Compound & Space group & Case & Functional & Remark & Result \\
\hline
tetragonal Ti$_{2}$Co & I4/mmm, tetragonal & pressure: 8 GPa & r²SCAN & - & density of states within about 0.2 eV of the Fermi level 0.737 states/eV per atom; mean Fermi velocity 3.538 10⁵ m/s; spin polarisation near the Fermi level -0.16 %; largest spin moment on one atom 1.134 μB \\
tetragonal Hf$_{2}$Pt$_{3}$ & I4/mmm, tetragonal & - & PBEsol & - & density of states within about 0.2 eV of the Fermi level 0.429 states/eV per atom \\
tetragonal ScPtCd & I4mm, tetragonal & in the unit cell of ScPtAu & rev-vdW-DF2 & - & density of states within about 0.2 eV of the Fermi level 0.329 states/eV per atom; mean Fermi velocity 5.300 10⁵ m/s \\
tetragonal MoGeAs & P4/nmm, tetragonal & - & HISS+SOC & - & density of states within about 0.2 eV of the Fermi level 0.474 states/eV per atom \\
monoclinic HfSn$_{2}$Se$_{5}$Te & Cm, monoclinic & in the unit cell of HfPt$_{2}$Se$_{5}$Te & rVV10 & - & density of states within about 0.2 eV of the Fermi level 0.233 states/eV per atom \\
Ti3Fe & Immm & - & PBEsol & - & density of states within about 0.2 eV of the Fermi level 1.079 states/eV per atom; mean Fermi velocity 2.420 10⁵ m/s; shear modulus (Hill average) 69.62 GPa; Young's modulus (Hill average) 180.5 GPa; Poisson's ratio (Hill average) 0.296; longitudinal speed of sound in a polycrystal 6.464 km/s \\
trigonal HfSn$_{2}$Te$_{6}$ & P$\bar{3}$m1, trigonal & -1% (0001) biaxial strain & r²SCAN+SOC & - & density of states within about 0.2 eV of the Fermi level 0.248 states/eV per atom \\
MgHfRuPt & F-43m & - & PBEsol & - & density of states within about 0.2 eV of the Fermi level 0.150 states/eV per atom; mean Fermi velocity 4.757 10⁵ m/s; shear modulus (Hill average) 84.27 GPa; Young's modulus (Hill average) 218.7 GPa; elastic constant C11 276.1 GPa; elastic constant C12 132.2 GPa \\
tetragonal HfAg$_{5}$ & P4/mmm, tetragonal & - & r²SCAN+rVV10 & - & density of states within about 0.2 eV of the Fermi level 0.522 states/eV per atom \\
hexagonal MoSnS$_{2}$Se$_{2}$ & P$\bar{6}$m2, hexagonal & - & MS2 & - & density of states within about 0.2 eV of the Fermi level 0.311 states/eV per atom \\
orthorhombic Cu$_{4}$AgIn & Cmmm, orthorhombic & - & LDA (VWN) & - & density of states within about 0.2 eV of the Fermi level 0.313 states/eV per atom \\
cubic RuIr$_{7}$ & Fm$\bar{3}$m, cubic & - & SCAN & doubtful & density of states within about 0.2 eV of the Fermi level 0.910 states/eV per atom \\